[HSE06] rutile SnO2, substitutional Ni impurity at the Sn site (NiSn), most stable configuration of each charge state (remark: the spin is unsure; the supercell may bias an open shell's anisotropy; not checked against measurements): sensitivity of the defect formation energy to biaxial tensile strain in the (001) plane, charge state -1, electron chemical potential at the VBM = 58 meV/%, formation energy change per unit tensile strain under [100] uniaxial stress, q = -1, E_F at the valence band maximum = 12 meV/%
[r2SCAN] corundum (Al2O3), Cl–Ca complex (ClO–CaAl), most stable configuration of each charge state (remark: the supercell may bias an open shell's anisotropy; not checked against measurements): sensitivity of the defect formation energy to biaxial tensile strain in the (001) plane, charge state +2, electron chemical potential at the VBM = -473 meV/%, rate of change of the formation energy with uniaxial-stress tensile strain along [100], q = +2, Fermi energy at the valence band edge, lowest value over orientations = -208 meV/%, upper limit over orientations of the formation energy vs. tensile strain slope, uniaxial stress along [100], charge +2, Fermi energy at the valence band edge = -108 meV/%
[HSEsol] monoclinic HfO2, Sn–Sn complex (SnHf–SnHf), most stable configuration of each charge state (remark: the supercell may bias an open shell's anisotropy; not checked against measurements): sensitivity of the defect formation energy to biaxial tensile strain in the (001) plane, charge state +1, electron chemical potential at the VBM = 35 meV/%, formation energy change per unit tensile strain under [100] uniaxial stress, q = +1, E_F at the valence band maximum = 8 meV/%